DFT results

Compound & System & Method & Remark & Quadrupole coupling constant C_Q of ¹¹⁵In [MHz] & η$_{Q}$ \\
\hline
amorphous InGaZnO4 (cooled at 3 K/ps) & In atom (bonded to 6 O; 2.77 Å from the defect) at interstitial H (charge -1; as a hydroxyl; nearest metals Zn at 2.2 Å, In at 2.6 Å, Ga at 2.6 Å, In at 2.7 Å and In at 2.8 Å) & r²SCAN & such values missed their lab check, which had only other elements; a learned potential made the glass; metals trap two of the electrons, and in HSE06 such forms are almost never as stable as charge +1; includes a lasting rearrangement of the glass & -137 & 0.87 \\
amorphous In-Ga-Zn oxide (In:Ga:Zn = 4:2:3) & In atom (bonded to 5 O; 2.78 Å from the defect) at interstitial H (charge -1; as H on metal; nearest metals In at 1.8 Å, Zn at 2.3 Å, In at 2.8 Å, Zn at 3.0 Å and Zn at 3.1 Å) & r²SCAN & such values missed their lab check, which had only other elements; a learned potential made the glass; usually not the lowest form at this charge & 119 & 0.59 \\
amorphous In-Ga oxide (In:Ga = 3:1) & In atom (bonded to 5 O; 3.93 Å from the defect) at an O vacancy holding two H (charge +2; as one H on metal and a hydroxyl; the missing O was bonded to 3 In; nearest metals In at 1.8 Å, In at 2.2 Å, In at 2.3 Å, In at 3.7 Å and In at 3.7 Å) & r²SCAN & such values missed their lab check, which had only other elements; a learned potential made the glass & 185 & 0.65 \\
amorphous In-Ga-Zn oxide (In:Ga:Zn = 2:1:1) & In atom (bonded to 6 O; 3.69 Å from the defect) at an O vacancy holding one H (charge -1; as H on metal; the missing O was bonded to 1 In, 1 Ga and 2 Zn; nearest metals In at 1.8 Å, Zn at 2.0 Å, Zn at 2.3 Å, Ga at 2.7 Å and Ga at 3.5 Å) & r²SCAN & such values missed their lab check, which had only other elements; a learned potential made the glass; it may ionize in a larger cell; metals trap two of the electrons, and in HSE06 such forms are almost never as stable as charge +1 & -332 & 0.66 \\